Calculated properties

compound & space group & case & method & work function [eV] \\
\hline
Ag$_{2}$Cu$_{7}$ (110) surface & I4/mmm & film 3.9 angstroms in thickness & DFT-HSE06 & 4.58 \\
YCuAs$_{2}$ (100) surface & I4/mmm & film 9.6 angstroms in thickness & DFT-HSE06 & 4.42 \\
Ta$_{7}$Rh$_{6}$ (10-11) surface & R-3m & film 8.8 angstroms in thickness & MVS & 4.23 \\
HfS$_2$SeTaTe & - & freestanding sheet & optB86b-vdW & 4.96 \\